Calculated properties

## LiMnPu2O8 [Cmmm]
r2SCAN+U results
Mn NQCC (absolute value): 11.5 MHz
highest ν_NQR(Mn): 3.42 MHz

## KSmIn2Br6 [R3, no. 146]
r2SCAN+rVV10 results
VB1–VB2 splitting: 0.16 eV

## MgCuIn [Pnma, no. 62]
r²SCAN results
bandwidth of hyperbolic dispersion: 0.00 eV
average interband ε₂ between 800 and 2500 nm: 44

## Ca3In2Br8 [C2/m]
r2SCAN+rVV10 results
VB1–VB2 splitting: 0.05 eV

## Fr3NdSb2O6 [P-3m1]
r²SCAN results
effective hole mass parallel to the ab plane: 1.2 m0
hole mass parallel to the c-axis: 2.3 m0

## Y2ScCBi [P4/mmm, no. 123]
r²SCAN results
cell volume per atom: 22.2 Å³/atom

## La3Rh4Zn4 [Immm]
r²SCAN results
number of electrons in occupied 5d states per La atom: 2.3
normalized first moment of the occupied La 5d projected density of states about E_F: -2.57 eV
number of electrons in occupied 4f states per La atom: 0.2
normalized first moment of the occupied La 4f projected density of states about E_F: -1.78 eV
number of electrons in occupied 4d states per Rh atom: 8.6
normalized first moment of the occupied Rh 4d projected density of states about E_F: -2.16 eV

## C8H12IN3 [P-1, no. 2]
r2SCAN+rVV10 shifted to the HSE06 gap results
refractive index at 589 nm in a direction 29° from the b axis: 1.67
589 nm refractive index for polarization 25° off the c-axis: 1.73
real part of the refractive index at 589 nm with the electric field 47° off the a axis: 1.78

## Mn2ZnN [C2/m, no. 12]
r²SCAN results
average QTAIM charge of Mn: 0.93 e
average QTAIM charge of Zn: -0.29 e
average QTAIM charge of N: -1.58 e

## Zn2Ge3O8 [C2/m, no. 12]
r²SCAN results
modulus of rigidity: 47.5 GPa
E-modulus: 130 GPa
Poisson's ratio: 0.37
mass density: 5.88 g/cm3
B: 168 GPa
elastic anisotropy (universal index): 16
lab value: Zn2Ge3O8 (ordered spinel, P4332): density = 5.72 g/cm³ (X-ray density)

## TiVW [P-1, no. 2]
r²SCAN results
total DOS at the Fermi energy calculated with SOC: 1.11 per eV per atom
E_coh (SOC): 5.61 eV per atom

## Sc2TiIr3 [Cmmm]
r²SCAN results
average interband ε₂ between 800 and 2500 nm: 29

## C14H8CdN4O4 [P21/c, no. 14]
r2SCAN+rVV10 results
E_hull: 215 meV/atom
cohesive energy (E_coh): 5.36 eV per atom
mass density: 2.18 g/cm3

## BaNiPtGe2 [I-4m2, no. 119]
r²SCAN results
total DOS at the Fermi energy calculated with SOC: 0.58 per eV per atom

## Hf2MoB2 [Immm, no. 71]
r²SCAN results
ε′(633 nm): -1.0
imaginary dielectric function ε_2(633 nm): 20

## K3ErSb2O6 [P-3m1, no. 164]
r²SCAN results
formation energy: -2.20 eV per atom